Computed values

| compound | space group | theory | result |
|---|---|---|---|
| Zn5Al2S8 | I-4m2 | r²SCAN+rVV10 | calculated density 3.56 g/cc; signed distance to the hull of all other phases (positive above) 35 meV/atom; cohesive energy (E_coh) 3.75 eV atom⁻¹ |
| CeCu2Zn3 | P6/mmm | r2SCAN | ΔEf -0.3 eV atom⁻¹ |